- rutile TiO2 with 1 Hf for Ti in 8 formula units, (001) film at +2% biaxial strain, space group P1, the ideal rutile cell's axes a ≤ b, single domain at 0 K and fixed strain: DFT-PBEsol (remark: the same calculation in r2SCAN+rVV10 missed its lab check; functionals disagree on how polar it is; the cell is polar, so this may be a frozen ferroelectric's response; undoped rutile TiO2 comes out much too soft) mean static permittivity 214, static permittivity normal to the film 217, static permittivity along a 190, static permittivity along b 235, static permittivity along c 217
- Pca2₁ Hf0.5Zr0.5O2 with 6.25% Ca on cation sites, compensated by vacancies on 3.12% of O sites, (111) film at 0% biaxial strain, one quasi-random Hf15Zr15Ca2O62 cell: r²SCAN+rVV10 (remark: not checked against measurements) mean static permittivity (at fixed strain) 22.8, static permittivity normal to the film (at fixed strain) 23.3, mean optical permittivity 4.76, static permittivity along the long axis a (at fixed strain) 19.9, static permittivity along b (at fixed strain) 23.3, static permittivity along the polar axis c (at fixed strain) 25.3
- zinc-doped tetragonal HfO2 (space group P42/nmc) with Zn on 9.38% of its cation sites and compensating vacancies on 4.69% of its O sites, stress-free, one quasi-random Hf29Zn3O61 cell: DFT-r2SCAN (remark: the same calculation in r2SCAN+rVV10 missed its lab check; the tetragonal cell is distorted, and is tetragonal only on average) mean static permittivity (at fixed strain) 24.6, lowest principal static permittivity (at fixed strain) 21.7, middle principal static permittivity (at fixed strain) 25.0, highest principal static permittivity (at fixed strain) 27.1
- monoclinic (P21/c) HfO2 with Al on 12.5% of the cation sites and compensating vacancies on 3.12% of the O sites, with the dopants clustered on neighbouring sites, stress-free, Hf28Al4O62 cell: DFT-PBEsol mean static permittivity (at fixed strain) 17.4, lowest principal static permittivity (at fixed strain) 15.2, middle principal static permittivity (at fixed strain) 17.2, highest principal static permittivity (at fixed strain) 19.9
- In/F co-substituted anatase TiO2 with 2 In on the Ti sublattice and 2 F on the O sublattice per 8 f.u., lowest arrangement found, stress-free, space group P-421m, the ideal anatase cell's axes a ≤ b, single domain at 0 K and fixed strain: r²SCAN+rVV10 with PBEsol's Born charges and ε∞ (remark: this method missed its lab check) mean static permittivity 39.6, static permittivity along a 48.0, static permittivity along b 48.0, static permittivity along c 22.8
- perovskite SrHfO3 with 1 Mg for Hf and 1 O vacancy in 8 formula units, lowest arrangement found, stress-free, space group P1, pseudocubic axes a ≤ b ≤ c, single domain at 0 K and fixed strain: r²SCAN+rVV10 with PBEsol's Born charges and ε∞ (remark: this method missed its lab check) mean static permittivity 24.9, static permittivity along a 27.2, static permittivity along b 24.1, static permittivity along c 23.6
- monoclinic (P21/c) Hf0.5Zr0.5O2 with Gd on 12.5% of the cation sites, Ti on 6.25% of the cation sites and compensating vacancies on 3.12% of the O sites, stress-free, one quasi-random Hf13Zr13Gd4Ti2O62 cell: DFT-HSE06 mean static permittivity (at fixed strain) 19.3, lowest principal static permittivity (at fixed strain) 16.1, middle principal static permittivity (at fixed strain) 20.2, highest principal static permittivity (at fixed strain) 21.7
- tetragonal (P42/nmc) ZrO2 with uncompensated vacancies on 3.12% of the O sites, clamped to the polar phase's (111) plane at -2% biaxial strain, in its own lowest orientation, Zr32O62 cell: r²SCAN+rVV10 (remark: this method missed its lab check) mean static permittivity (at fixed strain) 35.5, static permittivity normal to the film (at fixed strain, with its fourfold axis at about 55° to the film's normal) 36.5, lowest principal static permittivity (at fixed strain) 18.0, middle principal static permittivity (at fixed strain) 40.3, highest principal static permittivity (at fixed strain) 48.2
- P42/nmc tetragonal modification of Hf0.5Zr0.5O2, clamped to the polar phase's (001) plane at -2% biaxial strain, in its own lowest orientation, one quasi-random Hf16Zr16O64 cell: DFT-PBEsol (remark: the same calculation in r2SCAN+rVV10 missed its lab check; functionals disagree widely) mean static permittivity (at fixed strain) 60.5, static permittivity normal to the film (at fixed strain, with its fourfold axis along the film's normal) 18.5, lowest principal static permittivity (at fixed strain) 18.5, middle principal static permittivity (at fixed strain) 67.7, highest principal static permittivity (at fixed strain) 95.4
- Pca2₁ Hf0.5Zr0.5O2 with 12.5% Sc on cation sites, compensated by vacancies on 3.12% of O sites, (001) film at +2% biaxial strain, one quasi-random Hf14Zr14Sc4O62 cell: DFT-r2SCAN (remark: not checked against measurements; the polar phase is strongly distorted) mean static permittivity (at fixed strain) 28.0, static permittivity normal to the film (at fixed strain) 33.3, mean optical permittivity 4.75, static permittivity along the long axis a (at fixed strain) 21.2, static permittivity along b (at fixed strain) 29.5, static permittivity along the polar axis c (at fixed strain) 33.3
- monoclinic ZrO2 (P21/c) with uncompensated O vacancies on 1.56% of O sites, stress-free, Zr32O63 cell: DFT-HSE06 (remark: not checked against measurements) mean static permittivity (at fixed strain) 19.2, mean optical permittivity 4.67, lowest principal static permittivity (at fixed strain) 16.1, middle principal static permittivity (at fixed strain) 19.8, highest principal static permittivity (at fixed strain) 21.6
- Pca2₁ HfO2 with 3.12% Mg on cation sites, compensated by vacancies on 1.56% of O sites, (111) film at -2% biaxial strain, one quasi-random Hf31MgO63 cell: DFT (LDA) (remark: not checked against measurements) mean static permittivity (at fixed strain) 20.1, static permittivity normal to the film (at fixed strain) 21.5, mean optical permittivity 5.09, static permittivity along the long axis a (at fixed strain) 17.9, static permittivity along b (at fixed strain) 21.5, static permittivity along the polar axis c (at fixed strain) 21.0